DFT results

Within harmonic transition-state theory on optB88-vdW//rev-vdW-DF2, the reaction Ti(N(CH3)2)(NH3)(Cp)* → Ti(NH3)(Cp)* + N(CH3)2* on N/Ti-terminated TiN(100) (remark: the same calculation in rev-vdW-DF2 missed its lab check on barriers; a lower path, on which other bonds change too, may exist) is found to have a log10 of the forward rate constant in s⁻¹ (200 °C) of -1.4, a log10 of the forward rate constant in s⁻¹ (300 °C) of 1.2, a log10 of the forward rate constant in s⁻¹ (400 °C) of 2.9 and a log10 of the backward rate constant in s⁻¹ (300 °C, per site at unit coverages) of 7.3.